Calculated properties

Formula  Space group  Theory  Result
Cd2OTe  #122  HSEsol  calculated band gap 0.44 eV
AgGa5O8  #216  r2SCAN  bulk modulus 180 GPa